Computed values

The point defect Ag_Sb (site 2 of 2) in GeSb2Te4 (space group R3m) (1 in every 8 substituted) was studied in r²SCAN+rVV10, where its a-axis length equals 4.182 angstrom, its cell parameter along the c axis equals 42.38 angstrom, its average distance from the dopant site to its 6 nearest neighbors equals 3.009 angstrom and its volumetric strain based on volume per atom equals -3.089 %.

The point defect Ta_Nb in Pd9Nb2Y (space group P4/mmm) (1 in every 8 substituted) was studied in r²SCAN, where its a-axis length equals 3.984 angstrom, its cell parameter along the c axis equals 12.02 angstrom, its average distance from the dopant site to its 12 nearest neighbors equals 2.778 angstrom and its volumetric strain based on volume per atom equals -0.028 %.

Within HSE, As substituting for O (site 1 of 2) in ScAlO3 perovskite (space group Pnma) (1 in 24) is found to have an a-axis length of 5.204 angstrom, a cell length b of 7.572 angstrom, a cell parameter along the c axis of 4.973 angstrom, an average distance from the dopant site to its 4 nearest neighbors of 2.368 angstrom and a volumetric strain based on volume per atom of 5.914 %.

Within r²SCAN, the point defect Co_Rh (site 1 of 2) in NiRh4Ca2B4 (space group Fmmm) (1 in every 12 substituted) is found to have an a-axis length of 5.456 angstrom, a cell length b of 9.317 angstrom, a cell parameter along the c axis of 11.18 angstrom, an average distance from the dopant site to its 4 nearest neighbors of 2.094 angstrom and a volumetric strain based on volume per atom of -0.817 %.